* (Ca, Si)-codoped w-GaN with Ca on 16.7% and Si on 16.7% of cation sites, stress-free, Ga₃₂Ca₈Si₈N₄₈ SQS supercell, one configuration, monodomain: LDA (remark: the same calculation in r2SCAN+rVV10 missed its lab check) piezoelectric charge constant d31 -2.4 pm/V, piezoelectric charge constant d15 -4.5 pm/V
* amorphous SiO2 with 4.1 OH per nm², carrying the product of O-H* + Mo(cht)(CO)3 → O-Mo(CO)3(cht·H)*, H2 adsorbed, slab cell with a surface area of 1.45 nm²: transition-state theory on r2SCAN+rVV10 (remark: not checked against measurements; one patch of a glass that a learned potential made; the slab has a lower form) E_a(molecular desorption, 250 °C) in the Arrhenius rate law 0.06 eV, log10(A_des / s⁻¹) for molecular desorption at 250 °C 13.3, log10[k_des,mol (s⁻¹)] at 150 °C 12.6, log10[k_des,mol (s⁻¹)] at 250 °C 12.8, log10[k_des,mol (s⁻¹)] at 350 °C 12.9, log10[k_des,mol (s⁻¹)] at 450 °C 12.9
* amorphous In-Ga-O with In:Ga = 1:2, O atom (bonded to 1 In and 2 Ga; 2.85 Å from the defect) at an O vacancy (charge +2; the missing O was bonded to 1 In and 2 Ga; nearest metals In at 1.9 Å, Ga at 2.0 Å, Ga at 2.1 Å, In at 3.3 Å and In at 3.4 Å): r²SCAN (remark: such values missed their lab check; a learned potential made the glass; includes a lasting rearrangement of the glass) C_Q(¹⁷O) 5.71 MHz, quadrupole asymmetry parameter η 0.30
* amorphous InGaZnO4 (cooled at 3 K/ps), O atom (bonded to 1 In, 1 Ga and 2 Zn at 1.89 to 2.23 Å), defect-free, quenched sample 1: r²SCAN (remark: such values missed their lab check; a learned potential made the glass) C_Q(¹⁷O) -2.01 MHz, quadrupole asymmetry parameter η 0.44
* gas-phase dissociative electron attachment e⁻ + Nb(NtBu)(OH)3 → Nb(NtBu)(OH)2 + OH⁻: B2GP-PLYP-D3(BJ)//ωB97X-D3(BJ) (remark: not checked against measurements) thermodynamic energy threshold E_thr at 0 K 3.35 eV
* the aqueous cleavage of the Hf-O bond of Hf(OH)3-OZr(OH)3 (a cluster model of doped or mixed HfO2) by HF with H3O⁺, 3 further explicit waters, etchant at 1 mol/L, its parts already together, a path on which the metal first binds the new group: r2SCAN-D4/SMD//B3LYP-D4 (remark: this method missed its lab check; another path, with a much lower barrier, may be taken instead; the metal has fewer neighbors than in many solids, so may react far more easily than its film; the metal may hold too few waters; ωB97M-V's barriers on metals are below measured ones; forms with a further bridge, which can be much lower, were left out) ΔG‡ at 25 °C (maximum rise in G from the reactants or any prior minimum) 63.5 kJ/mol, per-bond log10 TST rate (rate in s⁻¹) for 1 M preassociated etchant at T = 25 °C 1.7
* near-interfacial nitrogen vacancy in the Si₄O₅N₂/Si(001) system, 3-coordinated site (all Si) in amorphous Si₄O₅N₂, 3.7 Å away from interface 2: TASK (remark: one site in one model; one charge is only metastable; the defect moves or rebonds away from this site; the same calculation in HSE06 missed its lab check) (+1/0) charge transition level above the Si VBM 1.72 eV, (+1/-1) charge transition level above the Si VBM 1.25 eV
* t-Hf₀.₅Zr₀.₅O₂:B (P42/nmc) with 6.25% B on the cation sublattice and 1.56% charge-compensating V_O on the O sublattice, unstressed, disorder represented by a single Hf₁₅Zr₁₅B₂O₆₃ quasirandom cell: HSE (remark: not checked against measurements; the tetragonal cell is distorted, and is tetragonal only on average) shortest edge length of the pseudo-cubic unit cell 5.083 Å, median of the three pseudocubic lattice parameters 5.087 Å, longest pseudocubic lattice parameter 5.160 Å
* initially bare Si0.5Ge0.5(100), with buckled dimers (p(2×2)), after adsorbing 3.3 Br per nm², A = 1.23 nm² per surface cell: RPBE//r2SCAN+rVV10 (remark: one random arrangement of the alloy; r2SCAN+rVV10 missed its lab check on level shifts) vacuum level shift relative to the unmodified surface, referenced to the electrostatic potential deep in the slab 0.55 eV
* CH3CHOH adsorbed on Ru(0001) precovered with 1.9 (EtCp) per nm², 1.59 nm² cell: RPBE//rev-vdW-DF2 (remark: the same calculation in rev-vdW-DF2 missed its lab check on clean surfaces; the clean surface's cell may differ in width) coverage-induced change in adsorption energy from the clean surface (positive if weaker) 0.23 eV
* bare Pnma-NiSi(010) (shortest cell edge along b), surface Ni atom (bonded to 4 Si, and to C of the adsorbate; 0.2 Å above the adsorbate-free surface's top heavy atom) beside reacted Cr(CO)6 (split into C5CrO5 (on Ni and Si) and CO (on Ni)), θ = 0.89 nm⁻²: r2SCAN on r2SCAN+rVV10 geometries (remark: the thin slab distorts; the surface is metastable, as it has a lower form; other products may be lower) Ni Bader charge (ground state) -0.29 e, QTAIM charge of Ni in the presence of the core hole, including the hole's charge 0.02 e
* Si(100)-(2×1), with one OH and one H on each dimer, and every OH on the same side of the row, reaction O-H* + GaMe3 → O-GaMe2* + CH4 (first ligand exchange), 1.18 nm² cell: transition-state theory on HSE06-D3(BJ)//r2SCAN+rVV10 (remark: r2SCAN+rVV10 missed its lab check on barriers) log10 of the rate constant in s⁻¹ from the adsorbed state at 300 °C 6.0, log10 of the rate constant in s⁻¹ from the adsorbed state at 400 °C 7.1